r2SCAN-D4//ωB97X-D3(BJ) run on gaseous Cu(acac)(NCMe), name: (acetonitrile)(acetylacetonato)copper (remark: not checked against measurements) finished: VDE (rearranged anion) = 1.87 eV
B2GP-PLYP-D3(BJ)//ωB97X-D3(BJ) run on gaseous Ni(CO)3(CNMe), name: tricarbonyl(methyl isocyanide)nickel (remark: not checked against measurements; spin-contaminated) finished: VDE (anion optimizes to a loose complex of fragments) = 1.37 eV